First-principles data

At the r²SCAN+U level, FeReF6 [No. 12] shows a net magnetization of 0.12 μ_B/atom.

According to DFT-r2SCAN, NbNi15Sb4 [No. 123] has a net magnetization of 0.11 μ_B/atom.